Computed values

1. IrAl2 (space group Fm-3m, #225): LDA (VWN) density of states N(E) averaged over approximately EF ± 0.2 eV 0.417 states/eV per atom, Fermi-surface average of vF 8.479 10⁵ m/s
2. WVCN (space group P2/m): DFT (PBEsol) density of states N(E) averaged over approximately EF ± 0.2 eV 0.320 states/eV per atom